DFT results

Within r²SCAN+D4, Pt2Te (P-3m1) is found to have a theoretical density of 13.69 g/cm3, a formation energy with respect to competing phases of 149 meV per atom and a density of states at the Fermi energy of 0.33 per eV per atom.
Within r²SCAN+U, CuNi4O5 (I4/m) is found to have a formation energy of -1.11 eV/atom.
Y3O4F (R-3m, no. 166) was studied in r2SCAN, where its formation energy equals -3.96 eV/atom.
LiLaLuBiO6 (P21, no. 4) was studied in r2SCAN, where its formation energy equals -2.55 eV/atom.
FeC3 (Immm, no. 71) was studied in r2SCAN, where its theoretical density equals 4.10 g/cm3, its formation energy with respect to competing phases equals 194 meV per atom, its crystal binding energy relative to isolated atoms equals 6.68 eV/atom and its density of states at the Fermi energy equals 0.26 per eV per atom.
Within r²SCAN+rVV10, a neutral B vacancy in LaBN2 (R-3c) is found to have a net moment change per monovacancy (ΔM_vac) of 1 Bohr magnetons.
Within r2SCAN, the (10-12) facet of LiCrTe2 (P-3m1, no. 164) is found to have a surface energy of 0.39 J/m².
Au2TlAl3 (R-3m, no. 166) was studied in r2SCAN, where its magnetic moment equals 0.00 Bohr magnetons per atom.
Mg12Hf11CrB47C (Cm) was studied in PBEsol, where its formation energy equals -0.53 eV/atom.
WRh (Pnma, no. 62) was studied in r2SCAN, where its current spin polarization (I_maj − I_min)/(I_maj + I_min) equals 0.00 %, its minimum plasma frequency over all directions equals 3.97 eV, its highest Drude plasma frequency along any direction equals 4.84 eV, its resistivity–mean free path product equals 10.7 10⁻¹⁶ Ω m², its best-axis ρλ product equals 8.6 10⁻¹⁶ Ω m² and its ρ × λ (worst-case axis) equals 12.4 10⁻¹⁶ Ω m².
Within r2SCAN, dilute-limit Cu incorporation in TaWCN (P-6, no. 174) is found to have an E_sol(Cu) of 1.68 eV, a solution energy of Cu at the solubility limit of 1.68 eV, a Cu impurity relaxation volume Ω_rel of -2.2 Å3 and a change in heat of solution ΔH_sol on going from the elemental reference to saturation of 0.00 eV.
Cs3(CO3)Cl (R-3c, no. 167) was studied in HSE06, where its calculated direct gap E_g^dir equals 5.11 eV.
Within r2SCAN, Y2OsO6 (P42/mnm) is found to have a theoretical density of 6.35 g/cm3, a formation energy with respect to competing phases of 76 meV per atom and a crystal binding energy relative to isolated atoms of 6.32 eV/atom.
Within r2SCAN, V4Mo2C5 (C2/m, no. 12) is found to have a V/N of 10.3 Å3/atom.
Within PBEsol against the same mixture relaxed again, Hf3Hg2N2 (R-3m, no. 166) (compare: mixture) is found to have a ΔE vs. competing-phase mixture (PBEsol) of 33 meV per atom.
ScGeSe (P4/nmm, no. 129) was studied in r2SCAN, where its K_0 equals 84 GPa.